Computed values

DFT-PBEsol gives the (11-20) surface of HfTiC in R3m (6.3 Å film) a work function of 3.21 eV.

DFT-PBE predicts that the (0001) surface of Mo2WNb2 in R-3m (film 9.2 angstroms in thickness) (remark: doubtful: it includes the strain energy of another functional's geometry) has a surface energy of 3.25 J/m².

LDA (VWN) gives the (110) surface of L21 AlAu2Mn (film 9.0 angstroms in thickness) (remark: doubtful: it includes the strain energy of another functional's geometry) a surface energy of 1.43 J/m².

DFT-PBEsol predicts that Ge substituting for As (site 1 of 3) in Ga4PAs3 in Pm (16.7% Ge) has a lattice constant a of 6.568 Å, a lattice constant b of 3.929 Å, a lattice constant c of 6.823 Å, a mean distance from the doped site to its 4 nearest neighbours of 2.421 Å and a change in volume per atom of 0.039 %.

DFT-PBEsol gives the (110) surface of CrB4 in Immm (4.9 Å film) (remark: doubtful) a density of states within about 0.2 eV of the Fermi level of 0.507 states/eV per atom.

DFT-PBE predicts that Ca replacing K (CaK) in NbTaK2O6 in Fm-3m (1/6 substitution) has a lattice constant a of 8.049 Å, a mean distance from the doped site to its 12 nearest neighbours of 2.792 Å and a change in volume per atom of -0.195 %.

LAK predicts that the (010) surface of HfZrO4 in P21/m (5.4 Å film) has a calculated band gap of 3.43 eV.

SevenNet-0 (machine-learned potential) predicts that W6Ta in Fmmm (remark: without LO-TO splitting) has a highest zone-center phonon frequency of 159 cm⁻¹.

DFT-PBE gives the (11-20) surface of GaAlN2 in P3m1 (6.3 Å film) an ionization potential of 5.82 eV.

DFT (LDA) gives Zn substituting for Cu (site 2 of 2) in famatinite Cu3SbS4 in I-42m (16.7% Zn) a density of states within about 0.4 eV of the Fermi level of 0.329 states/eV per atom.

DFT-PBEsol gives SnZnN2 in P-6m2 a volume of 12.8 Å³ per atom.

DFT-PBE gives the (11-20) surface of NiCu2Al4 in R3m (4.1 Å film) a mean distance to the nearest neighbour of 2.537 Å, a distance between the film's outermost nuclei of 2.981 Å and a shortest distance between two atoms of 2.369 Å.

DFT-PBEsol predicts that the (100) surface of CdZn4SSe4 in Imm2 (8.0 Å film) has a mean distance to the nearest neighbour of 2.373 Å, a distance between the film's outermost nuclei of 6.570 Å and a shortest distance between two atoms of 2.257 Å.

DFT-PBEsol predicts that the (110) surface of zinc-blende CdSe in F-43m (film 4.4 angstroms in thickness) has an ionization potential of 5.78 eV. In experiments on CdSe (phase not stated), the ionisation energy is 6.62 eV (single crystal, (110) face, 1x1 surface).

DFT (r2SCAN) gives the (110) surface of L10 FeNi in P4/mmm (film 5.2 angstroms in thickness) (remark: doubtful: it includes the strain energy of another functional's geometry) a surface energy of 2.55 J/m².

HSE03 predicts that the (10-10) surface of Pb3S2Se in P-3m1 (film 7.3 angstroms in thickness) has a calculated band gap of 1.36 eV.

DFT-PBEsol gives the (110) surface of δ-TiH2 (film 13.9 angstroms in thickness) a work function of 3.22 eV.

DFT-PBE gives a neutral Pt monovacancy (VPt) in post-perovskite PtCaO3 (30-atom simulation cell) a mean outward shift of the defect site's first shell of neighbours of 0.171 Å and a largest shift of a host atom of 0.567 Å.

DFT-PBE predicts that the (010) surface of PdPtSi2 in Pmc21 (film 11.9 angstroms in thickness) has a work function of 4.84 eV.

PET-OMat-S (machine-learned potential) gives TiMoC in P3m1 a formation energy of -0.52 eV per atom.

HSE06@PBE predicts that the (10-10) surface of wurtzite AlN in P63mc (film 13.6 angstroms in thickness) has an ionization potential of 6.55 eV. In experiments on AlN (P63mc), the ionisation energy is 9.5 eV (air-exposed epitaxial film, unchanged after sputter and anneal, synchrotron ARUPS).

DFT-PBEsol predicts that BAl3N4 in Pm has a mean distance from B to its 4 nearest neighbours of 1.679 Å.

DFT-PBEsol predicts that Cd5MgS6 in P31m has a mean electronic relative permittivity of 5.749 and a long-wavelength refractive index (mean over directions) of 2.398.

DFT (r2SCAN) predicts that TlCsO in P-1 has a density of 6.843 g/cm³, a mean distance to the nearest neighbour of 2.542 Å and a mean distance from Cs to its 3 nearest neighbours of 2.991 Å.

HSE06@PBE gives the (010) surface of SiGe2N4 in P21/m (film 7.6 angstroms in thickness) an electron affinity of 4.48 eV.

optB88-vdW gives Cd2PCl in P3m1 (remark: doubtful: it includes the strain energy of another functional's geometry) a formation energy of -0.43 eV per atom.

DFT-PBEsol gives Zn2CdMgTe4 in Cm a volume of 30.8 Å³ per atom.

rev-vdW-DF2 gives a sheet of HfSnS2Se2 in Pm (1 layer) a cleavage energy of 0.33 J/m².

DFT-PBE predicts that HfGeSi4N8 in P1 (remark: doubtful) has a hole mass (harmonic mean over directions) of 1.512 m_e.

MACE-MPA-0 (machine-learned potential) gives Mg5CdSe4S2 in Cm a formation energy of -1.20 eV per atom.

r2SCAN+rVV10 predicts that the (010) surface of AlGaInN3 in Cm (film 14.7 angstroms in thickness) has an electron affinity of 3.83 eV.

DFT (LDA) predicts that P substituting for Si in zinc-blende SiGe in F-43m (1 in 16) has a calculated widest gap near the Fermi level of 0.513 eV and a calculated gap between filled and empty levels of 0.000 eV. Experimentally, Si0.5Ge0.5 (alloy, amorphous) has an optical gap of 1.45 eV (film, hydrogenated a-Si,Ge:H, about 50 at.% Ge, glow discharge, Tauc plot).